Calculations on the (11-20) face of AlGaO3 (R-3) (9.9 Å thick) with HSE06@PBE yield an ionization energy of 8.41 eV.
Calculations on a freestanding sheet of Hf2Pt2S5Se3 with r²SCAN+rVV10 (remark: doubtful: it includes the strain energy of another functional's geometry) yield an energy of mixing from HfPtSe4 and HfPtS4 as such sheets of -20.60 meV/atom.
With Stillinger-Weber (force field), we obtain for ordered Cd0.8Hg0.2S (R3m) a bulk modulus of 62 GPa.
Calculations on a sheet of Hf3Zr2S10 (C2/m) (1 layer) with MACE-MPA-0+D3(BJ) (machine-learned potential) yield an energy of formation of -1.58 eV/atom.
Calculations on the (11-20) face of ordered Ga0.8Al0.2P (R3m) (7.7 Å thick) with vdW-DF-cx yield a calculated band gap of 1.18 eV.
With DFT (LDA), we obtain for Sb substituting for Si (Sb_{Si}) (site 1 of 5) in C5GeSi5Sn (P3m1) (1-in-15 replacement) a density of states within about 0.4 eV of the Fermi level of 0.183 states/eV per atom.
Calculations on HfZrN (Pmn21) with AM05 yield a density of states within about 0.4 eV of the Fermi level of 0.468 states/eV per atom.
With DFT-PBEsol, we obtain for HfSSe2SnTe (P1) (remark: doubtful: it includes the strain energy of another functional's geometry) an energy of mixing from HfSnS2Se2 and HfSnTe2Se2 in the C2 structure of 0.080 meV/atom.